DFT results

Crystal & Space group & System & Functional & Remark & Result \\
\hline
ScAsS3 & P21/m & - & HSE03 & - & calculated bandgap 1.20 eV \\
monoclinic Pb4MgS5 & C2/m, No. 12 & aluminum dopant on a lead site (site 1 of 2), 1/12 substitution & DFT-r2SCAN & - & lattice parameter a 7.041 Å; cell parameter along the b axis 4.000 Å; cell parameter along the c axis 17.25 Å; ⟨d⟩ from the doped site to its 6 NNs 2.494 Å; change in average atomic volume -2.913 % \\
monoclinic Ti3ZrZn2O10 & Cm, No. 8 & - & DFT-PBEsol & - & formation energy -2.74 eV per atom \\
Cs2BrClF2 & I4mm & neutral Cs vacancy (site 2 of 2), 30-atom cell, from the pure elements & BLYP & doubtful: it includes the strain energy of another functional's geometry & ΔE_f 5.08 eV \\
tetragonal In2ScYN4 & I4/mmm, No. 139 & neutral yttrium vacancy, calculated in a cell of 32 atoms & r2SCAN+D3(BJ)-ATM & - & net μ_spin per cell 3 μ_B; maximum local spin moment 0.410 μ_B \\
trigonal Pt3TiSe8 & P-3m1, No. 164 & neutral selenium vacancy (site 3 of 4), calculated in a cell of 36 atoms & optB88-vdW & - & D(E) averaged from about 0.4 eV below to about 0.4 eV above E_F 0.329 states/eV per atom \\
tetragonal HgBe2CdTe4 & I-42m, No. 121 & - & WC & doubtful: it includes the strain energy of another functional's geometry & energy relative to the composition-weighted average of CdHg3Te4 and CdBe3Te4 in their I-42m forms 30.02 meV atom⁻¹ \\
layered lithium niobite & - & zinc dopant on a lithium site, 1/8 substitution & DFT-PBEsol & - & substitutional energy 4.49 eV \\
rhombohedral NiFe2Mn & R-3m, No. 166 & - & DFT-r2SCAN & doubtful & elastic stiffness coefficient c44 59.92 GPa; Poisson's ratio (Hill) 0.322; longitudinal wave speed c_L in a polycrystal 5.516 km/s; S-wave velocity of the polycrystalline material 2.827 km/s; Θ_D (elastic) 409.3 K \\
monoclinic Ni2PdCoFe2 & C2/m, No. 12 & - & EAM (force field) & - & cell volume per atom 11.9 Å³/atom \\
tetragonal Ga6HfSc & P4/mmm, No. 123 & neutral gallium vacancy (next to 8 Ga and 4 Sc), relative to the pure elements, supercell of 32 atoms & DFT-r2SCAN & doubtful & ΔE_f 0.56 eV \\
monoclinic Sr2ZnPBi & P21/m, No. 11 & (010) surface plane, film thickness 6.7 Å & DFT-HSE06 & - & calculated bandgap 1.16 eV \\
orthorhombic Sn2InNi5 & Cmmm, No. 65 & - & DFT-PBEsol & - & D(E) averaged from about 0.4 eV below to about 0.4 eV above E_F 0.609 states/eV per atom; energy relative to the composition-weighted average of Ni5In3 and Ni5Sn3 in their Cmmm forms -4.250 meV atom⁻¹ \\
monoclinic Sn2S3Te & C2/m, No. 12 & - & mTASK & - & calculated minimum direct energy gap 1.432 eV \\
PtSe & P42/m & - & DFT (LDA) & - & calculated energy separation between the highest filled and lowest empty states 0.034 eV \\
trigonal Y2MgS3 & P-3m1, No. 164 & neutral sulfur vacancy (next to 3 Mg and 3 Y), calculated in a cell of 24 atoms & DFT-r2SCAN & - & D(E) averaged from about 0.4 eV below to about 0.4 eV above E_F 0.263 states/eV per atom \\
tetragonal Cs2GeI4 & I4/mmm, No. 139 & (100) surface plane, film thickness 14.5 Å & HSEsol & doubtful: it includes the strain energy of another functional's geometry & surface energy σ 0.12 J/m² \\
tetragonal AlRh6V & P4/mmm, No. 123 & neutral hydrogen interstitial, relative to the pure elements, supercell of 32 atoms & DFT (LDA) & doubtful: it includes the strain energy of another functional's geometry & ΔE_f -0.45 eV \\
rhombohedral GaScO3 & R3, No. 146 & neutral gallium self-interstitial, calculated in a cell of 40 atoms & DFT-HSE06 & - & calculated largest eigenvalue gap in the neighborhood of the Fermi level 2.497 eV; calculated energy separation between the highest filled and lowest empty states 1.599 eV; net μ_spin per cell 1 μ_B; maximum local spin moment 0.109 μ_B \\
orthorhombic VBr2I & Cmcm, No. 63 & neutral bromine vacancy, relative to the pure elements, supercell of 32 atoms & r2SCAN+D3(BJ) & - & ΔE_f 2.01 eV \\
monoclinic Ga2Cu7Ca3 & C2/m, No. 12 & neutral copper vacancy (7-fold site), calculated in a cell of 36 atoms & DFT-PBEsol & - & D(E) averaged from about 0.4 eV below to about 0.4 eV above E_F 0.469 states/eV per atom \\
tetragonal IrRuLaAs2 & I-4m2, No. 119 & - & MACE-MPA-0 (machine-learned potential) & - & cell volume per atom 19.3 Å³/atom \\
trigonal BiSnAu3In4 & P3m1, No. 156 & cadmium dopant on an indium site (site 2 of 4), 1/16 substitution & DFT-r2SCAN & - & lattice parameter a 4.657 Å; cell parameter along the c axis 11.87 Å; ⟨d⟩ from the doped site to its 4 NNs 2.884 Å; change in average atomic volume -0.322 % \\
tetragonal Pb8Se3Te5 & P-4m2, No. 115 & - & WC & - & calculated largest eigenvalue gap in the neighborhood of the Fermi level 0.378 eV; calculated energy separation between the highest filled and lowest empty states 0.378 eV \\